DFT results

Crystal; Space group; Functional; Formation energy from the elements [eV atom⁻¹]
MgThN2; R-3m; HSE06+D3; -1.31